First-principles data

## Nd5GaSe4 (I4/m, No. 87)
r2SCAN+rVV10 results
formation energy per atom: -1.90 eV/atom

## PrPtSi (I4_1md, No. 109)
DFT (r2SCAN) results
formation energy per atom: -1.22 eV/atom

## Rb16Hg7MnF32 (P4/mmm)
r2SCAN0 results
formation energy per atom: -2.50 eV/atom

## Hf4AlN2 (Cmcm, No. 63)
DFT (r2SCAN) results
formation energy per atom: -1.23 eV/atom

## SrGa2 (P6/mmm, No. 191)
DFT (r2SCAN) results
formation energy per atom: -0.60 eV/atom

## Ga8Sb7N (F-43m)
DFT (r2SCAN) results
formation energy per atom: -0.09 eV/atom

## Ag8Zn4In (C2/m, No. 12)
DFT (r2SCAN) results
formation energy per atom: -0.02 eV/atom

## AlSe (P63/mmc)
r2SCAN+rVV10 results
formation energy per atom: -0.82 eV/atom

## Hf2InN (P63/mmc)
hybrid DFT (HSE06) results
formation energy per atom: -1.08 eV/atom

## AgCu7Ga8O16 (C2/m)
r2SCANh results
formation energy per atom: -1.52 eV/atom

## InGa2AlO6 (Pna21)
hybrid DFT (HSE06) results
formation energy per atom: -2.13 eV/atom

## Rb2CuTaSe4 (Fddd)
DFT (r2SCAN) results
formation energy per atom: -1.14 eV/atom

## Er6CoTe2 (Amm2, No. 38)
DFT-PBEsol results
formation energy per atom: -0.70 eV/atom

## Sr11Sb10 (Immm, No. 71)
DFT (r2SCAN) results
formation energy per atom: -1.19 eV/atom

## Co3Sn5Si (C2/m, No. 12)
DFT (r2SCAN) results
formation energy per atom: 0.10 eV/atom

## GdAu (Pm-3m, No. 221)
DFT (r2SCAN) results
formation energy per atom: -0.84 eV/atom

## Sr2Mg2Bi3 (C2/m)
r2SCAN+rVV10 results
formation energy per atom: -0.82 eV/atom

## CrTi2O6 (P-31m)
r2SCAN+U+rVV10 results
formation energy per atom: -2.76 eV/atom

## Sr2Cu3O5 (Cmmm, No. 65)
r2SCAN+U results
formation energy per atom: -1.75 eV/atom

## Li2PbGeO4 (I-42m, No. 121)
HSE06+D3 results
formation energy per atom: -1.82 eV/atom

## NiAs-type FeSb (P63/mmc)
DFT (r2SCAN) results
formation energy per atom: 0.10 eV/atom
measured: formation enthalpy -10 kJ/mol, or -0.0518 eV/atom (298 K)

## CrCo4 (I4/m, No. 87)
DFT (r2SCAN) results
formation energy per atom: 0.16 eV/atom

## TiS (P6_3/mmc, No. 194)
DFT-PBEsol results
formation energy per atom: -1.59 eV/atom
measured: formation enthalpy -271.96 kJ/mol (NiAs type, 298 K)

## ThMn2Si2 (I4/mmm, No. 139)
DFT (r2SCAN) results
formation energy per atom: -0.64 eV/atom